Computed values

[r²SCAN+rVV10 on r²SCAN geometries] fluorinated (-111) surface of monoclinic HfO2 with 18.3 fluorine atoms per square nanometer, one impact of a neutral 25 eV Xe atom, normal incidence, aim point 0.1 Å from the highest-lying Hf, line–atom distances 0.54 Å (F, 1.8 Å above top) and 0.10 Å (Hf, at top), 0 K slab (remark: not checked against measurements; one trajectory, not a mean): total-energy difference, final state (relaxed slab, departed species at rest) minus initial state (undisturbed slab, free projectile) = 1.28 eV